Within r2SCAN, Ti1 V1 W1 (space group No. 2) is found to have an avg. Bader vol. (Ti) of 14.1 Å3, an avg. Bader vol. (V) of 12.4 Å3 and an avg. Bader vol. (W) of 19.5 Å3.

Within r2SCAN, Ge5 Pd3 Y2 (space group No. 72) is found to have an avg. Bader vol. (Y) of 16.2 Å3, an avg. Bader vol. (Pd) of 20.0 Å3 and an avg. Bader vol. (Ge) of 18.5 Å3.

Within r2SCAN, In2 Ir1 La3 Mg3 (space group No. 189) is found to have an avg. Bader vol. (La) of 26.3 Å3, an avg. Bader vol. (Mg) of 9.4 Å3, an avg. Bader vol. (Ir) of 46.2 Å3 and an avg. Bader vol. (In) of 44.6 Å3.

CoFeAlSe4 (space group P4122) was studied in r2SCAN, where its avg. Bader vol. (Co) equals 10.5 Å3, its avg. Bader vol. (Fe) equals 14.6 Å3, its avg. Bader vol. (Al) equals 5.5 Å3 and its avg. Bader vol. (Se) equals 26.7 Å3.

As1 La1 Se1 (space group No. 11) was studied in r²SCAN+rVV10, where its avg. Bader vol. (La) equals 20.9 Å3, its avg. Bader vol. (As) equals 25.6 Å3 and its avg. Bader vol. (Se) equals 29.9 Å3.

Within r2SCAN, Ca1 Ge1 O8 P2 (space group No. 15) is found to have an avg. Bader vol. (Ca) of 12.4 Å3, an avg. Bader vol. (Ge) of 5.8 Å3, an avg. Bader vol. (P) of 2.8 Å3 and an avg. Bader vol. (O) of 14.3 Å3.

Ag2 Ba1 Ge1 S1 Te3 (space group No. 1) was studied in r²SCAN+rVV10, where its avg. Bader vol. (Ag) equals 22.6 Å3, its avg. Bader vol. (Ba) equals 28.9 Å3, its avg. Bader vol. (Ge) equals 17.4 Å3, its avg. Bader vol. (Te) equals 39.5 Å3 and its avg. Bader vol. (S) equals 28.3 Å3.

Within r2SCAN, C1 Na2 O7 Si1 Sn1 (space group No. 11) is found to have an avg. Bader vol. (Na) of 8.8 Å3, an avg. Bader vol. (Sn) of 10.2 Å3, an avg. Bader vol. (Si) of 2.8 Å3, an avg. Bader vol. (C) of 3.5 Å3 and an avg. Bader vol. (O) of 16.9 Å3.

Within r²SCAN+rVV10, C18H13BrN2O (space group No. 2) is found to have an avg. Bader vol. (C) of 10.3 Å3, an avg. Bader vol. (H) of 6.0 Å3, an avg. Bader vol. (O) of 13.5 Å3, an avg. Bader vol. (N) of 19.4 Å3 and an avg. Bader vol. (Br) of 37.2 Å3.

Ba3 Pd4 Sn4 (space group No. 71) was studied in r2SCAN, where its avg. Bader vol. (Ba) equals 27.7 Å3, its avg. Bader vol. (Pd) equals 27.1 Å3 and its avg. Bader vol. (Sn) equals 28.0 Å3.

Within r2SCAN, Ni1 Rh3 Zn4 (space group No. 123) is found to have an avg. Bader vol. (Ni) of 12.2 Å3, an avg. Bader vol. (Rh) of 16.1 Å3 and an avg. Bader vol. (Zn) of 10.6 Å3.

Within r2SCAN, Zr4RuBi2 (space group I4/mcm) is found to have an avg. Bader vol. (Zr) of 17.4 Å3, an avg. Bader vol. (Ru) of 23.5 Å3 and an avg. Bader vol. (Bi) of 38.2 Å3.

Cs2CaU2O7 (space group I4/mmm) was studied in r²SCAN+U, where its avg. Bader vol. (Cs) equals 34.3 Å3, its avg. Bader vol. (Ca) equals 14.0 Å3, its avg. Bader vol. (U) equals 15.3 Å3 and its avg. Bader vol. (O) equals 15.7 Å3.

Ba1 Nd2 Ni1 O5 (space group No. 71) was studied in r²SCAN+U, where its avg. Bader vol. (Ba) equals 24.0 Å3, its avg. Bader vol. (Nd) equals 16.3 Å3, its avg. Bader vol. (Ni) equals 8.8 Å3 and its avg. Bader vol. (O) equals 13.7 Å3.

Within r²SCAN+rVV10, Ge2 Sn1 Te3 (space group No. 164) is found to have an avg. Bader vol. (Sn) of 24.9 Å3, an avg. Bader vol. (Ge) of 20.4 Å3 and an avg. Bader vol. (Te) of 33.8 Å3.

Ag2 Be1 Ge1 S4 (space group No. 82) was studied in r2SCAN, where its avg. Bader vol. (Ag) equals 20.9 Å3, its avg. Bader vol. (Be) equals 2.0 Å3, its avg. Bader vol. (Ge) equals 12.8 Å3 and its avg. Bader vol. (S) equals 25.3 Å3.

Within r²SCAN+rVV10, C4H10O6Zn (space group No. 15) is found to have an avg. Bader vol. (Zn) of 9.7 Å3, an avg. Bader vol. (H) of 4.4 Å3, an avg. Bader vol. (C) of 8.1 Å3 and an avg. Bader vol. (O) of 16.5 Å3.

Br4 Hg2 Np1 (space group No. 2) was studied in r²SCAN+U, where its avg. Bader vol. (Hg) equals 32.3 Å3, its avg. Bader vol. (Np) equals 22.1 Å3 and its avg. Bader vol. (Br) equals 37.2 Å3.

Bi3 Ca1 La2 (space group No. 71) was studied in r²SCAN+rVV10, where its avg. Bader vol. (Ca) equals 16.0 Å3, its avg. Bader vol. (La) equals 25.1 Å3 and its avg. Bader vol. (Bi) equals 49.4 Å3.

FeS (space group Cmme) was studied in r²SCAN+rVV10, where its avg. Bader vol. (Fe) equals 11.8 Å3 and its avg. Bader vol. (S) equals 24.9 Å3.

Ag2 Al1 Ga6 (space group No. 146) was studied in r2SCAN, where its avg. Bader vol. (Ag) equals 20.2 Å3, its avg. Bader vol. (Ga) equals 18.1 Å3 and its avg. Bader vol. (Al) equals 13.2 Å3.

Within r²SCAN+rVV10, UZrSe4 (space group C2/m) is found to have an avg. Bader vol. (U) of 20.4 Å3, an avg. Bader vol. (Zr) of 13.7 Å3 and an avg. Bader vol. (Se) of 34.2 Å3.

Within r2SCAN, In3 Sc1 Zr12 (space group No. 123) is found to have an avg. Bader vol. (Sc) of 13.3 Å3, an avg. Bader vol. (Zr) of 21.9 Å3 and an avg. Bader vol. (In) of 28.8 Å3.

Cu1 Sb3 Sn2 (space group No. 9) was studied in r²SCAN+rVV10, where its avg. Bader vol. (Cu) equals 18.5 Å3, its avg. Bader vol. (Sn) equals 30.8 Å3 and its avg. Bader vol. (Sb) equals 35.8 Å3.

Within r2SCAN, Ru1 S6 V3 (space group No. 182) is found to have an avg. Bader vol. (Ru) of 13.7 Å3, an avg. Bader vol. (V) of 9.2 Å3 and an avg. Bader vol. (S) of 19.5 Å3.

Within r²SCAN+rVV10, C6H14O6 (space group P21) is found to have an avg. Bader vol. (C) of 6.4 Å3, an avg. Bader vol. (H) of 4.3 Å3 and an avg. Bader vol. (O) of 15.1 Å3.

Within r²SCAN+rVV10, Bi1 Cs1 Sn1 Te3 (space group No. 11) is found to have an avg. Bader vol. (Cs) of 39.9 Å3, an avg. Bader vol. (Bi) of 26.0 Å3, an avg. Bader vol. (Sn) of 27.6 Å3 and an avg. Bader vol. (Te) of 47.4 Å3.

As1 Au1 Te2 (space group No. 123) was studied in r²SCAN+rVV10, where its avg. Bader vol. (Au) equals 22.9 Å3, its avg. Bader vol. (As) equals 21.4 Å3 and its avg. Bader vol. (Te) equals 26.2 Å3.

Within r2SCAN, Al1 Be2 Li1 Se4 (space group No. 121) is found to have an avg. Bader vol. (Li) of 3.4 Å3, an avg. Bader vol. (Be) of 2.5 Å3, an avg. Bader vol. (Al) of 6.2 Å3 and an avg. Bader vol. (Se) of 35.9 Å3.

Bi1 Cl6 Cu1 K1 (space group No. 5) was studied in r²SCAN+U+rVV10, where its avg. Bader vol. (K) equals 21.8 Å3, its avg. Bader vol. (Bi) equals 20.6 Å3, its avg. Bader vol. (Cu) equals 10.9 Å3 and its avg. Bader vol. (Cl) equals 33.0 Å3.

YMg14Zr (space group P-6m2) was studied in r2SCAN, where its avg. Bader vol. (Y) equals 24.5 Å3, its avg. Bader vol. (Mg) equals 16.7 Å3 and its avg. Bader vol. (Zr) equals 84.1 Å3.

Cr1 O4 Zn1 (space group No. 12) was studied in r2SCAN, where its avg. Bader vol. (Zn) equals 8.7 Å3, its avg. Bader vol. (Cr) equals 7.2 Å3 and its avg. Bader vol. (O) equals 14.4 Å3.